revTPSS predicts that a freestanding sheet of hafnium diselenide has a CBM depth below vacuum of 5.00 eV.

PBEsol predicts that the (010) surface of Al6AsP4Sb in Cm, No. 8 (d_slab = 11.9 Å) has a CBM depth below vacuum of 4.53 eV.

PBEsol predicts that the (11-20) surface of Al2AsP in P3m1, No. 156 (d_slab = 3.9 Å) has a CBM depth below vacuum of 3.81 eV.

HSE06@PBE predicts that a thin film exposing the (110) face of aluminum antimonide (≈9-Å-thick layer) has a CBM depth below vacuum of 3.81 eV.

HSE06 gives the (11-20) surface of CuPt-ordered As2GaIn in R3m, No. 160 (d_slab = 8.3 Å) a CBM depth below vacuum of 3.62 eV.

WC gives a sheet of Sb2SeTe2 (remark: doubtful) a CBM depth below vacuum of 4.71 eV.

HSE06@PBE gives a freestanding sheet of BiCdClO2 in P21/m, No. 11 (number of layers: 1) a CBM depth below vacuum of 3.54 eV.

LDA gives the (11-20) surface of manganese zinc sulfide (MnZnS2) in P3m1, No. 156 (d_slab = 7.7 Å) (remark: not the ground state) a CBM depth below vacuum of 4.27 eV.

PBE0@PBE predicts that a freestanding sheet of indium monosulfide in P63/mmc, No. 194 (N = 4 layers) has a CBM depth below vacuum of 4.30 eV.

HSE06@PBE predicts that neutral bismuth on the antimony site in a sheet of BiS4SbSn (28-atom supercell) (remark: doubtful) has a CBM depth below vacuum of 4.99 eV.

r2SCAN+D3(BJ) predicts that a freestanding sheet of 2H-SSeW (number of layers: 1) (remark: doubtful) has a CBM depth below vacuum of 4.12 eV.

rev-vdW-DF2 predicts that a freestanding sheet of silver nitrite in Imm2, No. 44 (number of layers: 1) has a CBM depth below vacuum of 5.44 eV.

RPBE predicts that the (11-20) surface of Ca2IN in R-3m, No. 166 (d_slab = 5.6 Å) has a CBM depth below vacuum of 2.39 eV.

PBE+D4 gives the (11-20) surface of Hg2MgS2Se in P3m1, No. 156 (d_slab = 4.3 Å) a CBM depth below vacuum of 3.87 eV.

PBE predicts that the (11-20) surface of As2Ga5PSb2 in R3m, No. 160 (d_slab = 8.2 Å) has a CBM depth below vacuum of 3.98 eV.

PBE+D3(BJ) gives the (010) surface of As5Ga6P in Cm, No. 8 (d_slab = 12.1 Å) a CBM depth below vacuum of 3.94 eV.